First-principles data

## Si–Ge bond cleavage in Si(SiH₃)₂(OH)-GeH₃ (a cluster model of SiGe) by HF in aqueous solution, explicit solvation by 3 further H2O, 1 mol dm⁻³ etchant, by an associative mechanism
ωB97M-V/C-PCM//B3LYP-D4 results
remark: this method missed its lab check; ωB97M-V's barriers for Ge and SiGe are far above those from measured etch rates
Gibbs energy barrier at 25 °C (largest rise from the reactants or any minimum reached first): 84.8 kJ/mol
log10 of the Eyring rate per bond in s⁻¹ (25 °C, 1 mol/L of etchant): -2.1

## the aqueous cleavage of the Si-Ge bond of SiH(GeH3)2-GeH3 (a cluster model of SiGe) by water, 3 further explicit waters, in pure water, an alternative to the lowest path found, direct path with no adduct
PBE0-D3(BJ)/SMD//B3LYP-D4 results
remark: this method missed its lab check; rough, as a constrained structure stands in for a saddle; ωB97M-V's barriers for Ge and SiGe are far above those from measured etch rates
Gibbs energy barrier at 25 °C (largest rise from the reactants or any minimum reached first): 135.1 kJ/mol

## aqueous Si(OH)₃-CH₂SiH₃ + H2O reaction (Si–C cleavage, cluster model of SiC or SiCO), 1 further explicit water, in pure water, an alternative to the lowest path found, dissociative path
PBE0-D3(BJ)/SMD//B3LYP-D4 results
remark: this method missed its lab check; rough, as a constrained structure stands in for a saddle
Gibbs energy barrier at 25 °C (largest rise from the reactants or any minimum reached first): 200.0 kJ/mol

## the aqueous oxidation of the Si-Si bond of SiH(OH)2-SiH3 (a cluster model of silicon) by H2O2, 3 further explicit waters, etchant at 1 mol/L, multistep oxidation
PBE0-D3(BJ)/SMD//B3LYP-D4 results
remark: this method missed its lab check
Gibbs energy barrier at 25 °C (largest rise from the reactants or any minimum reached first): 81.4 kJ/mol
log10 of the Eyring rate per bond in s⁻¹ (25 °C, 1 mol/L of etchant): -1.5

## OH⁻-induced splitting of the Si–N bond of the water-solvated silicon nitride cluster Si(NHSiH₃)₂(NH₂)-NH₂, explicit solvation by 3 further H2O, 1 mol dm⁻³ etchant, by an associative mechanism
DLPNO-CCSD(T)/CBS//B3LYP-D4 plus ωB97M-V/SMD solvation results
remark: this method missed its lab check; ωB97M-V's Si-N barriers are far below those from measured etch rates
Gibbs energy barrier at 25 °C (largest rise from the reactants or any minimum reached first): 65.9 kJ/mol
log10 of the Eyring rate per bond in s⁻¹ (25 °C, 1 mol/L of etchant): 1.2

## wet-etch step in which aqueous F⁻ breaks the Si-O bond of Si(OH)₃-OGe(OH)₃ (cluster model for SiGe oxide), explicit solvation by 3 further H2O, 1 mol dm⁻³ etchant, by an associative mechanism
r²SCAN-D4/SMD//B3LYP-D4 results
remark: this method missed its lab check
Gibbs energy barrier at 25 °C (largest rise from the reactants or any minimum reached first): 49.7 kJ/mol
log10 of the Eyring rate per bond in s⁻¹ (25 °C, 1 mol/L of etchant): 4.1

## Si(CH₃)(OH)₂–NHSiH₃ + H2O (aqueous Si–N cleavage, SiCN cluster model), model with 3 extra explicit waters, reacting associatively in pure water
LC-ωPBE-D3(BJ)/SMD//B3LYP-D4 results
remark: this method missed its lab check; ωB97M-V's Si-N barriers are far below those from measured etch rates
Gibbs energy barrier at 25 °C (largest rise from the reactants or any minimum reached first): 97.1 kJ/mol
log10 of the Eyring rate per bond in s⁻¹ (25 °C, in pure water): -4.2

## the aqueous cleavage of the Si-Si bond of Si(SiH3)2F-SiH3 (a cluster model of silicon) by HF, 3 further explicit waters, etchant at 1 mol/L, associative path
ωB97M-V/SMD//B3LYP-D4 results
remark: this method missed its lab check; the vibrations don't confirm a saddle
Gibbs energy barrier at 25 °C (largest rise from the reactants or any minimum reached first): 89.9 kJ/mol
log10 of the Eyring rate per bond in s⁻¹ (25 °C, 1 mol/L of etchant): -3.0
log10 of the second-order Eyring rate constant per bond in L mol⁻¹ s⁻¹ (25 °C, dilute limit): -3.0

## Si(OSiH₃)₂Cl–OSiH₃ + H2O (aqueous Si–O cleavage assisted by H₃PO₄, SiO₂ cluster model), explicit solvation by 3 further H2O, 1 mol dm⁻³ etchant, by an associative mechanism
ωB97M-V/SMD//B3LYP-D4 results
remark: this method missed its lab check
Gibbs energy barrier at 25 °C (largest rise from the reactants or any minimum reached first): 82.6 kJ/mol
log10 of the Eyring rate per bond in s⁻¹ (25 °C, 1 mol/L of etchant): -1.7
log10 of the second-order Eyring rate constant per bond in L mol⁻¹ s⁻¹ (25 °C, dilute limit): -1.7

## the aqueous cleavage of the Si-O bond of Si(OSiH3)(OH)2-OSiH3 (a cluster model of SiO2) by NH2O⁻, 3 further explicit waters, etchant at 1 mol/L, associative path
ωB97M-V/SMD//B3LYP-D4 results
remark: this method missed its lab check
Gibbs energy barrier at 25 °C (largest rise from the reactants or any minimum reached first): 58.1 kJ/mol
log10 of the Eyring rate per bond in s⁻¹ (25 °C, 1 mol/L of etchant): 2.6
log10 of the second-order Eyring rate constant per bond in L mol⁻¹ s⁻¹ (25 °C, dilute limit): 7.7

## SiO₂ etching in water (cluster Si(OSiH₃)₂(OH)-OSiH₃, Si-O bond broken by 2 HF), associative mechanism, 3 additional explicit waters, preformed etchant complex at 1 mol/L
LC-ωPBE-D3(BJ)/SMD//B3LYP-D4 results
remark: this method missed its lab check
Gibbs energy barrier at 25 °C (largest rise from the reactants or any minimum reached first): 69.4 kJ/mol
log10 of the Eyring rate per bond in s⁻¹ (25 °C, 1 mol/L of preassociated etchant): 0.6

## Y–O bond cleavage in Y(OH)F(H₂O)-OY(OH)₂(H₂O) (a cluster model of Y₂O₃) by HF in aqueous solution, 3 additional explicit waters, etchant concentration 1 mol/L, via initial coordination of the entering group to the metal
LC-ωPBE-D3(BJ)/SMD//B3LYP-D4 results
remark: this method missed its lab check; another path, with a much lower barrier, may be taken instead; the metal has fewer neighbors than in many solids, so may react far more easily than its film; the metal may hold too few waters; ωB97M-V's barriers on metals are below measured ones; forms with a further bridge, which can be much lower, were left out
Gibbs energy barrier at 25 °C (largest rise from the reactants or any minimum reached first): 41.2 kJ/mol
log10 of the Eyring rate per bond in s⁻¹ (25 °C, 1 mol/L of etchant): 5.6

## cleavage of the Ga–As bond by aqueous OH⁻ in the Ga(OH)₂(H₂O)-AsH₂ cluster model of GaAs, 1 further explicit water, etchant at 1 mol/L, an alternative to the lowest path found, hydrolysis
PBE0-D3(BJ)/SMD//B3LYP-D4 results
remark: this method missed its lab check; the metal has fewer neighbors than in many solids, so may react far more easily than its film; the metal may hold too few waters; with so few waters the separated reactants lie too high, so the etchant seems too reactive; ωB97M-V's barriers on metals are below measured ones
Gibbs energy barrier at 25 °C (largest rise from the reactants or any minimum reached first): 116.8 kJ/mol

## aqueous cleavage of the Si-H bond of Si(SiH3)(CH3)(OH)-H (a cluster model of silicon with carbon) by F⁻, 3 additional explicit water molecules, 1 M etchant, associative pathway, not the lowest path found
DLPNO-CCSD(T)/CBS//B3LYP-D4 plus ωB97M-V/SMD solvation results
remark: this method missed its lab check
Gibbs energy barrier at 25 °C (largest rise from the reactants or any minimum reached first): 96.3 kJ/mol

## aqueous cleavage of the Si-Br bond of Si(SiH3)3-Br (a cluster model of silicon after a halogen's etch) by HO2⁻ (keeping its O-O bond), explicit solvation by 3 further H2O, 1 mol dm⁻³ etchant, by an associative mechanism
ωB97M-V/C-PCM//B3LYP-D4 results
remark: this method missed its lab check; rough, as its top isn't a saddle
Gibbs energy barrier at 25 °C (largest rise from the reactants or any minimum reached first): 27.5 kJ/mol
log10 of the Eyring rate per bond in s⁻¹ (25 °C, 1 mol/L of etchant): 8.0

## Si–Si bond oxidation in Si(SiH₃)₂(OH)-SiH₃ (Si cluster model) by aqueous HO₂⁻, 1 further explicit water, etchant at 1 mol/L, an alternative to the lowest path found, multistep oxidation
PBE0-D3(BJ)/SMD//B3LYP-D4 results
remark: this method missed its lab check; the vibrations don't confirm a saddle; with so few waters the separated reactants lie too high, so the etchant seems too reactive
Gibbs energy barrier at 25 °C (largest rise from the reactants or any minimum reached first): 42.1 kJ/mol

## the aqueous oxidation of the Si-B bond of SiH2(OH)-BH3⁻ (a cluster model of boron-doped silicon) by H2O2, 3 further explicit waters, etchant at 1 mol/L, one-step oxidation
PBE0-D3(BJ)/SMD//B3LYP-D4 results
remark: this method missed its lab check; B3LYP-D4 and ωB97M-V disagree, so the saddle may be misplaced
Gibbs energy barrier at 25 °C (largest rise from the reactants or any minimum reached first): 119.5 kJ/mol
log10 of the Eyring rate per bond in s⁻¹ (25 °C, 1 mol/L of etchant): -8.1

## Ge-Sn bond oxidation in an aqueous medium with H₂O₂ as the oxidizing agent (GeSn represented by a GeH₂(OH)-SnH₃ cluster), microsolvated by 3 additional waters, 1 mol/L etchant, concerted oxidation
PBE0-D3(BJ)/SMD//B3LYP-D4 results
remark: this method missed its lab check; B3LYP-D4 and ωB97M-V disagree, so the saddle may be misplaced
Gibbs energy barrier at 25 °C (largest rise from the reactants or any minimum reached first): 126.4 kJ/mol
log10 of the Eyring rate per bond in s⁻¹ (25 °C, 1 mol/L of etchant): -9.3

## HF-aided reaction of liquid water with SiH(SiH₃)₂-Cl (a cluster model of silicon after a halogen etch) that breaks the Si-Cl bond, explicit solvation by 3 further H2O, 1 mol dm⁻³ etchant, by an associative mechanism
ωB97M-V/C-PCM//B3LYP-D4 results
remark: this method missed its lab check; rough, as its top isn't a saddle
Gibbs energy barrier at 25 °C (largest rise from the reactants or any minimum reached first): 42.1 kJ/mol
log10 of the Eyring rate per bond in s⁻¹ (25 °C, 1 mol/L of etchant): 5.4

## the aqueous cleavage of the Si-O bond of Si(OH)3-OSi(OH)F2 (a cluster model of SiO2) by water (helped by H3PO4), 3 further explicit waters, etchant at 1 mol/L, associative path
r²SCAN-D4/SMD//B3LYP-D4 results
remark: this method missed its lab check
Gibbs energy barrier at 25 °C (largest rise from the reactants or any minimum reached first): 72.7 kJ/mol
log10 of the Eyring rate per bond in s⁻¹ (25 °C, 1 mol/L of etchant): 0.1

## aqueous Nb-O scission with F⁻ as the etching species (NbO(OH)₂-ONbO(OH)₂ cluster for Nb₂O₅), 3 additional explicit waters, etchant concentration 1 mol/L, via initial coordination of the entering group to the metal
r²SCAN-D4/SMD//B3LYP-D4 results
remark: this method missed its lab check; the metal has fewer neighbors than in many solids, so may react far more easily than its film; the metal may hold too few waters; ωB97M-V's barriers on metals are below measured ones; forms with a further bridge, which can be much lower, were left out
Gibbs energy barrier at 25 °C (largest rise from the reactants or any minimum reached first): 44.7 kJ/mol
log10 of the Eyring rate per bond in s⁻¹ (25 °C, 1 mol/L of etchant): 5.0

## HF-promoted aqueous hydrolysis of SiH₃-Br at the Si-Br bond, explicit solvation by 3 further H2O, 1 mol dm⁻³ etchant, by an associative mechanism
ωB97M-V/C-PCM//B3LYP-D4 results
remark: this method missed its lab check; rough, as its top isn't a saddle
Gibbs energy barrier at 25 °C (largest rise from the reactants or any minimum reached first, even off the path): 41.8 kJ/mol
log10 of the Eyring rate per bond in s⁻¹ (25 °C, 1 mol/L of etchant): 5.5

## cleavage of the Hf–O bond by aqueous OH⁻ in the Hf(OH)₃-OHf(OH)₃ cluster model of HfO₂, hydrolysis reaction, 4 additional explicit waters, etchant concentration 1 mol/L
r²SCAN-D4/SMD//B3LYP-D4 results
remark: this method missed its lab check; the metal has fewer neighbors than in many solids, so may react far more easily than its film; the metal may hold too few waters; ωB97M-V's barriers on metals are below measured ones; forms with a further bridge, which can be much lower, were left out
Gibbs energy barrier at 25 °C (largest rise from the reactants or any minimum reached first): 45.3 kJ/mol
log10 of the Eyring rate per bond in s⁻¹ (25 °C, 1 mol/L of etchant): 4.9

## breaking of the Si-N bond by F⁻(aq) in silicon nitride modeled as the cluster Si(OH)₃-NHSiH₃, explicit solvation by 3 further H2O, 1 mol dm⁻³ etchant, by an associative mechanism
LC-ωPBE-D3(BJ)/SMD//B3LYP-D4 results
remark: this method missed its lab check; ωB97M-V's Si-N barriers are far below those from measured etch rates
Gibbs energy barrier at 25 °C (largest rise from the reactants or any minimum reached first): 68.7 kJ/mol
log10 of the Eyring rate per bond in s⁻¹ (25 °C, 1 mol/L of etchant): 0.8